Simulation summary

1. hexagonal RbSrCO$_{3}$F (P$\bar{6}$m2, hexagonal): PBEsol+D3 computed energy band gap 4.19 eV
2. tetragonal BaZn$_{2}$GeSi (I4mm, tetragonal): r²SCAN volume per atom 21.0 Å3/atom
3. trigonal Ti$_{6}$O (P$\bar{3}$1m, trigonal), uniaxially strained by +2.4% along [0001]: r²SCAN+rVV10 near-Fermi-level density of states (DOS, window half-width ≈ 0.2 eV) 0.727 states/eV per atom, strain energy per atom 6.772 meV/atom, σ$_{uniaxial}$ (tensile > 0) 5.811 GPa
4. tetragonal TaMo$_{2}$ (P4/mmm, tetragonal): vdW-DF-C09 near-Fermi-level density of states (DOS, window half-width ≈ 0.2 eV) 0.475 states/eV per atom